Computed values

| Formula | Space group | System | Theory | Result |
|---|---|---|---|---|
| Zn2InPS2 | Pca2_1 | temperature: 300 | r2SCAN+rVV10 | lattice thermal conductivity along the most conductive direction at room temperature (BTE, r2SCAN) 20.97 W/(m K); isotopically pure average lattice thermal conductivity at room temperature (r2SCAN, BTE) 19.31 W/(m K); four-phonon contribution to the total scattering rate of heat-carrying phonons at room temperature (BTE, r2SCAN) 15.0 %; mean free path above which phonons carry half of the heat at room temperature (Boltzmann transport, r²SCAN) 366.9 nm; lattice thermal conductivity along the a axis at room temperature from the Boltzmann transport equation with r2SCAN 17.83 W/(m K); lattice thermal cond. κ_latt ∥ b (T = 300 K, r2SCAN, Boltzmann eq.) 17.62 W/(m K) |
| NbCoSn | F-43m | - | r2SCAN | lattice thermal conductivity along the most conductive direction at room temperature (BTE, r2SCAN) 22.62 W/(m K) |
| CuAl2AsSe2 | I-4m2 | - | r2SCAN | lattice thermal conductivity along the most conductive direction at room temperature (BTE, r2SCAN) 10.04 W/(m K); r2SCAN isotope effect P = (κ_pure − κ_nat)/κ_nat on the lattice thermal conductivity at room temperature 1.4 % |
| Cs2Rb3SnP3 | P2_1/c | temperature: 300 | r2SCAN+rVV10 | lattice thermal conductivity along the most conductive direction at room temperature (BTE, r2SCAN) 0.42 W/(m K); isotopically pure average lattice thermal conductivity at room temperature (r2SCAN, BTE) 0.39 W/(m K); four-phonon contribution to the total scattering rate of heat-carrying phonons at room temperature (BTE, r2SCAN) 11.4 %; mean free path above which phonons carry half of the heat at room temperature (Boltzmann transport, r²SCAN) 18.0 nm; lattice thermal conductivity along the a axis at room temperature from the Boltzmann transport equation with r2SCAN 0.41 W/(m K); lattice thermal cond. κ_latt ∥ b (T = 300 K, r2SCAN, Boltzmann eq.) 0.38 W/(m K) |